Calculated properties

Task: estimate the PBE0-D3(BJ)/SMD//B3LYP-D4 with no outer waters result for the aqueous complexation of [Au(C3H3O4)(OH)(H2O)2]⁺ by C3H2O4²⁻ yielding [Au(C3H2O4)2]⁻ + 3 H2O (ligand, in any protonation state: malonate) (remark: the same calculation in ωB97M-V/SMD missed its lab check; the method's mean absolute error on like measurements is 10.0 log units).
Answer: log10 of the binding constant at 25 °C 30.3

Q: What does HSE06-D3(BJ)//r²SCAN+rVV10 with a CCSD(T) cluster correction give for the etch step (*O)3SiF + HF(g) + HF(g) → (*O)2SiF2 + *OH + HF(g) (HF breaking the Si-O back bond, with a second HF as the proton's relay) on α-cristobalite SiO2(101) at 4.9 NH2/nm² (1.63 nm² surface cell) (remark: not checked against measurements; a better way to the gas may need less; the surface is metastable, as it has a lower form)?
A: The desorption energy of the gaseous product is 0.53 eV.

Task: estimate the DFT-LDA result for polar orthorhombic (Pca21) Hf0.5Zr0.5O2 with Sc on 3.12% of the cation sites and F on 1.56% of the anion sites (no applied stress, random alloy modelled by one Zr16Hf15ScO63F SQS, single-domain, axis convention: 1 the longest axis, 3 parallel to P on the fluorite-referenced branch) (remark: not checked against measurements).
Answer: elastic constant C11 414 GPa, elastic constant C22 402 GPa, elastic constant C33 387 GPa, elastic constant C23 136 GPa, elastic constant C13 131 GPa and elastic constant C12 168 GPa

Q: What does ωB97M-V/SMD//B3LYP-D4 with 12 explicit outer waters give for Au(C2H2N3)2⁻ (aq) (linear, singlet, ligand bound by 2 ring N; ligand, in any protonation state: 1,2,4-triazole)?
A: The total intrinsic atomic orbital charge on the outer waters is -0.45 e.

Q: What does RPBE on r²SCAN geometries give for an Li atom dissolved interstitially in amorphous Ni55W45 (inserted into the largest voids, then relaxed, average over sites) (remark: not checked against measurements; a learned potential made the glass)?
A: The solution energy (against bulk Li) is 0.75 eV.

Task: estimate the ωB97M-V/SMD//B3LYP-D4 result for the second transition state in the aqueous cleavage of the Si-N bond of Si(NHSiH3)(NH2)2-NHSiH3 (a cluster model of silicon nitride) by HO2⁻ (keeping its O-O bond) (3 further explicit waters, etchant at 1 mol/L, associative path; at this point: Si-N breaks and H transfer).
Answer: Si-N Wiberg bond order (bond to the leaving group) 0.45, intrinsic atomic orbital charge on the central Si 1.68 e and intrinsic atomic orbital charge on the leaving N -1.07 e

Task: estimate the r²SCAN on HSE06 geometries result for the Ta–vacancy complex (Ta_Hf–V_O) in ZrHfO4 in Pc (polar orthorhombic phase, Hf and Zr in alternate (001) planes, charge -2, spin 1/2, on the O site with 1 Hf and 2 Zr at a mean 2.11 Å, about C1 symmetry, nucleus: O with 2 Zr at 2.08 to 2.20 Å, 1 Hf at 2.15 Å and 1 Ta at 2.38 Å, 2.38 Å from the atom with the most spin) (remark: in a test radical the isotropic part was over 25% off the all-electron value).
Answer: isotropic ¹⁷O hyperfine coupling a -10.6 MHz and axial ¹⁷O hyperfine coupling b (A∥ = a + 2b) -2.93 MHz

Q: What does rev-vdW-DF2 give for Ir(C2H4)2Cp adsorbed on Ir(100)?
A: The shortest bond from adsorbate C to surface Ir is 2.17 Å, the longest Ir-C bond length within the adsorbate is 2.39 Å and the longest C-C bond length within the adsorbate is 1.51 Å.

Task: estimate the HISS result for Fe on B's site in BN in F-43m (net spin 4 μB at charge +1 and 5 μB at charge 0, in a metastable form at charge +1) (remark: a lower electronic state was found; this method missed its lab check).
Answer: transition level above valence band (+1/0) 0.53 eV and transition level below conduction band (+1/0) 6.13 eV

Task: estimate the r2SCAN meta-GGA result for the antipolar Pbca phase of Hf0.5Zr0.5O2 with 6.25% cation-site Sc and 3.12% anion-site Cl substitution (0 GPa, Hf15Zr15Sc2O62Cl2 quasirandom supercell, single configuration) (remark: not checked against measurements).
Answer: shortest edge of the pseudocubic cell 5.051 Å, middle edge of the pseudocubic cell 5.107 Å and longest edge of the pseudocubic cell 5.276 Å

Task: estimate the HSE06 ΔSCF on r²SCAN geometries result for a Te substitutional on As (Te_As) in CuAu-I ordered GaInAs2 in P-4m2 (In and Ga in alternate (001) planes (the real alloy is mostly random), charge +1, atom: Ga with 3 As at 2.44 to 2.45 Å and 1 Te at 2.73 Å, 2.7 Å from the defect) (remark: such values missed their lab check, which had only other elements; one k-point can split like atoms by about 0.3 eV).
Answer: core-level Ga 2p binding-energy shift (relative to the perfect crystal) 0.45 eV

Task: estimate the HSE06 hybrid DFT result for Tc on Sn's site in rutile SnO2 in P42/mnm (charge 0, spin 3/2, about D2h symmetry, nucleus: O with 3 Sn at 2.06 Å, 4.26 Å from the atom with the most spin, mean of 8 alike).
Answer: principal ¹⁷O hyperfine value (smallest in size) -0.32 MHz, principal ¹⁷O hyperfine value (middle in size) -0.38 MHz, principal ¹⁷O hyperfine value (largest in size) -0.96 MHz and core-polarization part of the isotropic ¹⁷O hyperfine coupling 0.07 MHz

Task: estimate the TASK on r²SCAN+rVV10 geometries result for a shorted capacitor of wurtzite Al0.67Sc0.33N (0001) on Mo(110) and under W(110) (8 cation planes thick, ordered alloy with zigzag chains of the rarer cation, bcc Mo and bcc W strained to fit the film, abrupt single-domain model, polarized away from the top interface) (remark: not checked against measurements).
Answer: out-of-plane electric field in the film (negative if it opposes the polarization) 2.7 MV/cm

Task: estimate the ωB97M-V/SMD//B3LYP-D4 result for the splitting of the Ti–N bond of Ti(OH)3-NHTi(OH)3 (a molecular model of the oxidised surface of titanium nitride) on reaction with HBr in water (3 additional explicit water molecules, 1 M preassociated etchant, incoming ligand binds to the metal first) (remark: this method missed its lab check; no saddle was found, so a constrained structure stands in for it; includes the metal's uptake of water; the metal may hold too few waters; forms with a further bridge, which can be much lower, were left out).
Answer: Gibbs energy of the second transition state relative to the separated reactants (Ti-N breaks, 25 °C) -31.1 kJ/mol

Q: What does rev-vdW-DF2//r²SCAN+rVV10 give for the reaction Fe* + 2 Cl* + 2 HI(g) → Fe vacancy + FeI2(g) + 2 HCl(g) at a top Fe atom (originally bonded to 5 Cl) on FeCl2(10-14) surface (1.50 nm² surface cell) (remark: r2SCAN+rVV10 missed its lab check on which materials etch; includes a rearrangement of the surface; its electronic state is in doubt; the vacancy's form may be peculiar to r2SCAN+rVV10)?
A: The overall reaction energy per atom removed is 1.33 eV.

Task: estimate the LAK on r²SCAN geometries result for an O atom (bonded to 1 Ga and 3 Zn at 1.89 to 2.06 Å) in amorphous gallium-zinc oxide (2:1 Ga:Zn) (non-defective cell, melt-quench realization 3) (remark: such values missed their lab check; a learned potential made the glass).
Answer: quadrupole coupling C_Q of ¹⁷O -1.52 MHz

Task: estimate the ωB97M-V/SMD//B3LYP-D4 result for the second intermediate in the aqueous cleavage of the Si-B bond of SiH2(OH)-BH3⁻ (a cluster model of boron-doped silicon) by F⁻ with NH4⁺ (3 further explicit waters, etchant at 1 mol/L, its parts already together, direct path with no adduct; at this point: with the bond whole).
Answer: Si-B Wiberg bond order (bond to the leaving group) 0.27, intrinsic atomic orbital charge on the central Si 1.25 e and intrinsic atomic orbital charge on the leaving B -0.36 e

Q: What does TASK on r²SCAN geometries give for 4H-SiC (space group P6₃mc) in which Mn replaces 2.78% of the Si atoms (1.3×10²¹ cm⁻³) (ordered array of neutral impurities on quasi-cubic (k) sites, 4 nearest-neighbor C, pure host's r2SCAN lattice, local symmetry 3m, spin-orbit coupling neglected) (remark: not checked against measurements; another form is close in energy, and other methods may prefer it)?
A: The calculated mean energy of the lowest majority-spin impurity band in the gap (above the valence band edge) is 1.06 eV, the calculated bottom of the lowest majority-spin impurity band in the gap (above the valence band edge) is 0.77 eV, the calculated top of the lowest majority-spin impurity band in the gap (above the valence band edge) is 1.53 eV, the filling of the lowest majority-spin impurity band in the gap is 85 %, the share on Mn of the lowest majority-spin impurity band in the gap is 48 % and the share on Mn's neighbors of the lowest majority-spin impurity band in the gap is 27 %.

Q: What does HSE06 on r²SCAN geometries give for the recoil ejection of H from the surface of bare m-HfO2(-111) surface with HBr added (0.8 per nm²) (primary knock-on atom H, 0.39 Å deeper than the outermost atom, 1 H–O bond to the slab, directed along the normal toward vacuum, 1.31 nm² cell, 0 K) (remark: not checked against measurements)?
A: The frozen-atom removal energy (to take neutral H far away with every atom frozen) is 5.28 eV.

Q: What does HSE06 on r²SCAN geometries give for BAs (F-43m) with Mg on 3.12% of the B sites (1.1×10²¹ cm⁻³) (periodic array of neutral dopants, at the undoped r2SCAN lattice, no spin-orbit coupling) (remark: not checked against measurements; the mass is rough, as the band is strongly mixed)?
A: The band velocity relative to the undoped band's (corrected for the array's band folding, at the Fermi surface) is 0.88.

Task: estimate the r²SCAN+rVV10//rev-vdW-DF2 result for N2H4 adsorbed on Mo(110) precovered with 7.1 CO per nm² (1.12 nm² cell) (remark: the same calculation in rev-vdW-DF2 missed its lab check on clean surfaces).
Answer: adsorption energy (negative if bound) -2.55 eV and change in adsorption energy from the clean surface (positive if weaker) -0.68 eV

Task: estimate the r²SCAN with half a core hole result for an O atom (neighbours Ga at 1.89 Å (which has 5 O), Ga at 2.00 Å (5 O), In at 2.18 Å (7 O), In at 2.29 Å (6 O)) in amorphous indium-gallium oxide (1:1 In:Ga) (quenched structure 8, no defects, broadening of 1 eV, energy axis shifted so the ZnO peak matches experiment) (remark: not checked against measurements; a learned potential made the glass).
Answer: peak cross-section of the O K-edge absorption (1st of 2 peaks) 1.14 Mb and peak cross-section of the O K-edge absorption (2nd of 2 peaks) 1.20 Mb

Q: What does r²SCAN+rVV10 give for an I atom (bonded to Si, and to Zr of the surface) of intact adsorbed SiH2I2 on clean (-111) face of ZrO2 in the monoclinic phase (0.75 nm⁻² coverage) (remark: partly dissociated, with a bond stretched by over 18%; at best metastable, as a reacted form is lower)?
A: The bond length I-Si is 2.55 Å, the bond length I-Zr (to the surface) is 3.35 Å and the height above the adsorbate-free surface's top heavy atom is 1.9 Å.

Task: estimate the r²SCAN with semicore states result for a Ga atom (bonded to 5 O at 1.87 to 2.05 Å) in amorphous gallium-zinc oxide (5:1 Ga:Zn) (non-defective cell, melt-quench realization 3) (remark: such values missed their lab check; a learned potential made the glass).
Answer: quadrupole coupling C_Q of ⁷¹Ga 25.0 MHz

Task: estimate the DD-r²SCAN result for a Re substitutional on Ti (Re_Ti) in rutile TiO2 in P42/mnm (N↑ − N↓ equivalent to 3 μB at q = 0 and 4 μB at q = -1) (remark: the spin is unsure; depends on the cell's size).
Answer: mass-weighted displacement ΔQ between the charge states (0/-1) 1.76 amu^½ Å and largest displacement of an atom between the charge states (0/-1) 0.08 Å

Q: What does harmonic transition-state theory on r²SCAN+rVV10//rev-vdW-DF2 give for the dissociation of adsorbed H2 into 2 H adatoms on Ru(0001) with PF3 preadsorbed at 2.9 nm⁻² (surface cell area 1.02 nm²) (remark: the same calculation in rev-vdW-DF2 missed its lab check on clean surfaces' barriers)?
A: The log10 of the backward rate constant in s⁻¹ (300 °C, per site at unit coverages) is 8.1 and the log10 of the reaction probability per collision from the gas (300 °C, if the layer doesn't block it) is 0.0.

Q: What does r²SCAN molecular dynamics give for the O recoil in Si2N2O (sinoite structure, c < b < a, PKA bonded to 2 Si, 200-atom supercell, 0 K, recoil along [-0.39 1 -0.21], 48° from the direction to a bonded neighbor, impact parameter 0.6 Å with the N atom 2.6 Å ahead) (remark: this method missed its lab check in oxides)?
A: The threshold displacement energy (for any lasting damage) is 21.6 eV and the threshold displacement energy (for a Frenkel pair, not necessarily of the struck atom) is 21.6 eV.

Task: estimate the LAK on r²SCAN geometries result for InAlP2:S (space group P-4m2) with S substituting 1.56% of P, [S_P] = 3.4×10²⁰ cm⁻³ (ordered alloy, periodic dopants in charge state q = 0, undoped lattice parameters from r2SCAN, w/o SOC) (remark: not checked against measurements; the sampled k-points may miss some valleys).
Answer: Fermi level above the conduction band edge 0.163 eV

Q: What does r2SCAN meta-GGA give for an O atom (bonded to 1 Ga and 2 Zn; 2.74 Å from the defect) at an O vacancy holding one H (charge +1; as H on metal; the missing O was bonded to 2 Ga and 1 Zn; nearest metals Ga at 1.6 Å, Ga at 2.0 Å, Zn at 2.5 Å, Zn at 3.1 Å and Zn at 3.3 Å) in amorphous gallium-zinc oxide (1:1 Ga:Zn) (remark: not checked against measurements; a learned potential made the glass; without the cell's charged background, about 0.2 eV higher per unit of positive charge; with the core hole its sign may differ)?
A: The initial-state O 1s binding-energy shift (relative to its element's mean in the defect-free film) is -0.18 eV and the initial-state O 1s binding-energy shift (relative to the same atom without the defect) is 0.38 eV.

Q: What does HSE06 on r²SCAN+rVV10 geometries give for wurtzite AlN with Mg on 16.7% of the cation sites and Ti on 16.7% of the cation sites ((0001) film at +3% biaxial strain, one quasi-random Al32Mg8Ti8N48 cell, uniform polarization reversal through the layered hexagonal structure) (remark: not checked against measurements)?
A: The switching barrier is 71.3 meV per formula unit.

Task: estimate the r²SCAN+rVV10 result for polar orthorhombic ZrO2 (space group 29) with cation-site Nd at 6.25% and compensating O vacancies on 1.56% of the O sublattice ((111) film, -2% biaxial strain, one Zr30Nd2O63 SQS).
Answer: volume per cation site 33.89 Å³, mean polar displacement of the anions from their fluorite sites 0.268 Å and mean in-plane stress (positive if tensile) -6.8 GPa

Task: estimate the DFT-LDA result for a 5-layer stack of MoSe2 in AbA CaC AbA BcB CaC stacking (sites lettered from the bottom, anions in capitals) (remark: not checked against measurements).
Answer: mean electrostatic potential at layer 2's atoms minus layer 1's (from the bottom) 78.3 mV, mean electrostatic potential at layer 3's atoms minus layer 2's (from the bottom) -65.6 mV, mean electrostatic potential at layer 4's atoms minus layer 3's (from the bottom) -68.3 mV and mean electrostatic potential at layer 5's atoms minus layer 4's (from the bottom) -81.3 mV